Si: silicon with 1 Ga, 1 N and 2 H added, and 1 Si removed, structure 912d5f | r²SCAN | energy relative to the starting structure -0.27 eV